Simulation summary

When C₇H₄AgBrO₃ in P2₁/c is calculated with r2SCAN+rVV10, the electron effective mass along the a axis is 2.1 m0 and the m_e* along b is 6.1 m0.
We ran r2SCAN+rVV10 on LaAmI₄ in C2/c and found that its effective mass of electrons at an angle of 20° to [101] is 0.89 m0, its electron effective mass along [101̄] is 2.1 m0 and its m_e* along b is 4.7 m0.
When K4TlY3O8 in R-3m is calculated with DFT (r2SCAN), the ab-plane effective electron mass is 0.35 m0 and the electron effective mass along c is 0.72 m0.
When Tl2BaMoCl8 in P2/m is calculated with r2SCAN+U+rVV10, the m_e* (⊥ ab) is 1.3 m0, the m_e* along b is 2.5 m0 and the electron effective mass along the a axis is 4.0 m0.
When NaLiInF₅ in C2/c is calculated with DFT (r2SCAN), the m_e* at 8° from c is 0.63 m0, the electron effective mass at 8° from the normal to the bc plane is 0.68 m0 and the m_e* along b is 0.71 m0.
When Cr₂VI₆ in C2/m is calculated with r2SCAN+U+rVV10, the m_e* along b is 0.77 m0, the electron effective mass along c is 1.4 m0 and the electron effective mass perpendicular to the bc plane is 10 m0.
We ran r2SCAN+rVV10 on KLiCeS₃ in P2₁/m and found that its m_e* along b is 27 m0.
When YAu₂O₄ in C2/c is calculated with DFT (r2SCAN), the effective mass of electrons at an angle of 6° to the normal of the ab plane is 2.5 m0, the effective electron mass at 6° to the a direction is 3.8 m0 and the m_e* along b is 4.3 m0.
When Ca₅As₂OS in Cmc2₁ is calculated with DFT (r2SCAN), the electron effective mass along the a axis is 0.20 m0, the electron effective mass along c is 0.47 m0 and the m_e* along b is 2.5 m0.
We ran r2SCAN+rVV10 on PdPS in Pbcn and found that its electron effective mass along c is 0.47 m0, its m_e* along b is 0.77 m0 and its electron effective mass along the a axis is 4.4 m0.
We ran r2SCAN+rVV10 on C₁₂H₁₅BN₂ in P2₁/m and found that its effective mass of electrons at an angle of 9° to [101] is 1.6 m0, its m_e* along b is 3.2 m0 and its effective mass of electrons at an angle of 5° to [101̄] is 6.0 m0.
When RbTmMo₂O₈ in C2/c is calculated with DFT (r2SCAN), the effective mass of electrons at an angle of 2° to [101̄] is 3.0 m0, the effective mass of electrons at an angle of 21° to [101] is 4.3 m0 and the m_e* along b is 11 m0.
When Th₂TaNbN₆ in P2₁/c is calculated with DFT (r2SCAN), the m_e* along b is 0.22 m0, the effective electron mass at 3° to the a direction is 0.48 m0 and the effective mass of electrons at an angle of 3° to the normal of the ab plane is 0.71 m0.
When LiSr₂Fe₂N₃ in C2/c is calculated with DFT (r2SCAN), the effective mass of electrons at an angle of 19° to [101] is 0.66 m0, the effective mass of electrons at an angle of 19° to [101̄] is 4.7 m0 and the m_e* along b is 7.0 m0.
We ran DFT (r2SCAN) on Rb₂MnFeH₆ in P3̄m1 and found that its ab-plane effective electron mass is 1.9 m0 and its electron effective mass along c is 0.57 m0.
We ran DFT (r2SCAN) on GdYCu₂O₂Se₂ in P4mm and found that its ab-plane effective electron mass is 0.27 m0 and its electron effective mass along c is 0.44 m0.